## gaseous RuCl(NH2), name: amidochlororuthenium
ωB97M-V//ωB97X-D3(BJ) results
remark: spin-contaminated
change in the cation's energy on relaxing from the neutral's geometry: -0.40 eV

## gas-phase reaction SeMe(OtBu) → SeMe + OtBu
a collision-limit estimate on PBE0-D3(BJ) results
remark: not checked against measurements
log10 of an upper bound on the high-pressure rate constant in s⁻¹ (200 °C): -5.0
log10 of an upper bound on the high-pressure rate constant in s⁻¹ (300 °C): -0.9
log10 of an upper bound on the high-pressure rate constant in s⁻¹ (400 °C): 2.0